{"compound": "m-ZrO₂ (1̄01) slab in vacuum (P21/c, 8 cation layers)", "system": "double-sided H₂O adsorption, 4 per side per 35 Å² cell", "method": "r2SCAN+rVV10", "remark": "not checked against measurements", "relative change in interlayer spacing from the bulk value for cation layers 1 and 2 (layer 1 at the surface, mean of the two faces) [%]": 2.5, "relative change in interlayer spacing from the bulk value for cation layers 2 and 3 (layer 1 at the surface, mean of the two faces) [%]": 1.1, "relative change in interlayer spacing from the bulk value for cation layers 3 and 4 (layer 1 at the surface, mean of the two faces) [%]": 0.3, "relative change in interlayer spacing from the bulk value for cation layers 4 and 5 (layer 1 at the surface, mean of the two faces) [%]": 0.7}
{"compound": "isolated slab with 6 metal-atom layers built from bulk ferroelectric Pca21 HfO₂ in the (001) orientation", "system": "polar axis [001], 1 H₂O added to each side of the 26 Å² surface cell, positive and negative refer to the as-cut polarization", "method": "r2SCAN+rVV10", "remark": "not checked against measurements; the film left that phase as it relaxed, and what it became depends on the search", "cation layer 1–2 spacing change vs. bulk (layer 1 at the positive polar face) [%]": 3.7, "cation layer 2–3 spacing change vs. bulk (layer 1 at the positive polar face) [%]": 4.2, "cation layer 3–4 spacing change vs. bulk (layer 1 at the positive polar face) [%]": 4.1, "cation layer 4–5 spacing change vs. bulk (layer 1 at the positive polar face) [%]": 4.2, "cation layer 5–6 spacing change vs. bulk (layer 1 at the positive polar face) [%]": 2.9}
{"compound": "freestanding corundum-type Al₂O₃ (α phase, R3̄c) nanosheet with (101̄0) faces and a thickness of 12 cation layers", "system": "indices w.r.t. 4.8×4.8×13.0 Å cell, O swapped for 2 F on both sides, 2× per side per 62 Å²", "method": "r2SCAN+rVV10", "remark": "not checked against measurements", "relative change in interlayer spacing from the bulk value for cation layers 1 and 2 (layer 1 at the surface, mean of the two faces) [%]": -3.1, "relative change in interlayer spacing from the bulk value for cation layers 2 and 3 (layer 1 at the surface, mean of the two faces) [%]": 3.8, "relative change in interlayer spacing from the bulk value for cation layers 3 and 4 (layer 1 at the surface, mean of the two faces) [%]": -1.5, "relative change in interlayer spacing from the bulk value for cation layers 4 and 5 (layer 1 at the surface, mean of the two faces) [%]": 0.6, "relative change in interlayer spacing from the bulk value for cation layers 5 and 6 (layer 1 at the surface, mean of the two faces) [%]": -0.4, "relative change in interlayer spacing from the bulk value for cation layers 6 and 7 (layer 1 at the surface, mean of the two faces) [%]": 0.3}
{"compound": "self-standing CeO₂(110) film of 8 cationic layers derived from the bulk Fm-3m fluorite structure", "system": "double-sided HCl adsorption, 2 per side per 42 Å² cell", "method": "r2SCAN+rVV10", "remark": "not checked against measurements; sensitive to the arrangement of H", "cation layer 1–2 spacing change vs. bulk (layer 1 on the higher-E_vac side) [%]": -3.5, "cation layer 2–3 spacing change vs. bulk (layer 1 on the higher-E_vac side) [%]": 1.1, "cation layer 3–4 spacing change vs. bulk (layer 1 on the higher-E_vac side) [%]": -0.2, "cation layer 4–5 spacing change vs. bulk (layer 1 on the higher-E_vac side) [%]": 0.2, "cation layer 5–6 spacing change vs. bulk (layer 1 on the higher-E_vac side) [%]": -0.2, "cation layer 6–7 spacing change vs. bulk (layer 1 on the higher-E_vac side) [%]": 1.1}